Calculated properties

Task: estimate the DFT (r2SCAN) result for Nb on Zn's site in MgZn7Se8 [F-43m] (an ordered alloy, on the 4b site with 4 Se neighbours at a mean 2.47 Å).
Answer: Bader charge on Nb for defect charge state q = +3 1.78 e, Bader charge on Nb for defect charge state q = +2 1.65 e and Bader charge on Nb for defect charge state q = +1 1.46 e